Computed values

PBEsol gives BaPdLiIn (#160) a formation energy from the elements of -0.43 eV per atom.